With RPBE//rev-vdW-DF2, we obtain for cyclo[C(CHCH)CHCHCHCH]_ad + O_ad → cyclo[C(CHC)CHCHCHCH]_ad + OH_ad on the (0001) surface of Ru (remark: not checked against measurements) a surface reaction energy ΔE, each adsorbate in its own cell of 0.46 eV.
Calculations on the bond scission of adsorbed BF$_3$ that gives BF$_2$* and F* on molybdenum (110) with optB88-vdW//rev-vdW-DF2 (remark: not checked against measurements) yield a surface reaction energy ΔE, each adsorbate in its own cell of 0.06 eV.